We ran vdW-DF-C09 on aluminum-site zirconium (site 2 of 3) in FeAl6 in No. 63 (substituted fraction x = 1/24) and found that its density of states within about 0.4 eV of the Fermi level is 0.365 states/eV per atom.

When neutral antisite calcium on the cobalt sublattice in Ca3CoRhO6 in No. 167 (44 atoms per supercell) is calculated with PBEsol (remark: doubtful: the run may have ended in a false, metastable or unconverged electronic or spin state), the density of states within about 0.4 eV of the Fermi level is 0.458 states/eV per atom and the spin polarisation near the Fermi level is -40.01 %.

When CaAg3Ga3 in No. 11 is calculated with HSE06, the density of states within about 0.4 eV of the Fermi level is 0.314 states/eV per atom.

We ran optB86b-vdW on a neutral molybdenum vacancy (site 3 of 3) in W4Mo3CrC8 in No. 38 (32 atoms per supercell) and found that its density of states within about 0.4 eV of the Fermi level is 0.314 states/eV per atom.

We ran HSE06 on P substituting for C in TaMoCN in P-3m1 (1 in 8) and found that its density of states within about 0.4 eV of the Fermi level is 0.248 states/eV per atom.

When copper-site mercury (4-fold site) in Cu3InO6 in No. 12 (substituted fraction x = 1/9) is calculated with optB86b-vdW, the density of states within about 0.4 eV of the Fermi level is 0.625 states/eV per atom, the spin polarisation near the Fermi level is -1.73 %, the net spin moment of the cell is 3.107 μB and the largest spin moment on one atom is 0.263 μB.

When AuIn3SnSb in No. 25 is calculated with OFR2, the density of states within about 0.4 eV of the Fermi level is 0.508 states/eV per atom.

We ran r2SCAN+rVV10 on vanadium-site niobium in V3Co in No. 223 (substituted fraction x = 1/24) and found that its density of states within about 0.4 eV of the Fermi level is 0.934 states/eV per atom.